LAK on r2SCAN geometries gives a Ga atom (bonded to 4 O; 3.96 Å from the defect) at an O vacancy (charge 0; the missing O was bonded to 1 In and 2 Zn; nearest metals Zn at 1.4 Å, In at 1.7 Å, Zn at 1.8 Å, In at 3.2 Å and Zn at 3.5 Å) in a-InGaZnO4 model prepared by cooling at 270 K/ps (remark: such values missed their lab check; a learned potential made the glass; the structure isn't a minimum in HSE06) a C_Q(⁷¹Ga) of 20.0 MHz.